Simulation summary

According to HSE06 (partly with r2SCAN force constants) + T-matrix and Boltzmann transport, a Nb-on-Si substitution in 4H-SiC (4H, Si(k) site, q = +1, free-carrier scattering neglected, directionally averaged) (remark: the same calculation in r2SCAN missed its lab check on dopants that give free carriers; the defect's scattering is probably a little low; rough, as it's largely extrapolated to long waves; from a small supercell, whose images affect the defect strongly) has a phonon thermal conductivity at 300 K and a defect density of 1 × 10²¹ cm⁻³ of 65.1 W/(m K).